Calculations on a Ga atom (bonded to 5 O at 1.86 to 2.06 Å) in a-In–Ga–Zn–O with cation ratio In:Ga:Zn = 1:4:1 (melt-quench model no. 6, without defects) with LAK on r²SCAN geometries (remark: such values missed their lab check; a learned potential made the glass) yield a ⁷¹Ga quadrupolar coupling constant C_Q of -15.5 MHz.
With DFT (r2SCAN), we obtain for a Ga atom (bonded to 4 O; 3.97 Å from the defect) at an O vacancy holding one H (charge +1; as H on metal; the missing O was bonded to 2 Ga and 1 Zn; nearest metals Zn at 1.9 Å, Ga at 2.0 Å, Ga at 3.1 Å, Zn at 3.3 Å and Zn at 3.5 Å) in amorphous GaZnO_x (Ga/Zn = 1/1) (remark: such values missed their lab check; a learned potential made the glass) a ⁷¹Ga quadrupolar coupling constant C_Q of -15.8 MHz and a η (EFG) of 0.17.
With DFT (r2SCAN), we obtain for a Ga atom (bonded to 5 O; to 6 O without the defect; 3.03 Å from the defect) at interstitial H (charge -1; as a hydroxyl; nearest metals Ga at 2.4 Å, Ga at 2.5 Å, Ga at 2.6 Å, Ga at 2.6 Å and Ga at 2.9 Å) in Ga2O3 (amorphous) (remark: such values missed their lab check; a learned potential made the glass; metals trap two of the electrons; includes a lasting rearrangement of the glass) a ⁷¹Ga quadrupolar coupling constant C_Q of 21.0 MHz and a η (EFG) of 0.46.
With r²SCAN with semicore states, we obtain for a Ga atom (bonded to 5 O at 1.88 to 2.10 Å) in a-In–Ga–Zn–O with cation ratio In:Ga:Zn = 2:3:1 (melt-quench model no. 4, without defects) (remark: such values missed their lab check; a learned potential made the glass) a ⁷¹Ga quadrupolar coupling constant C_Q of 22.1 MHz.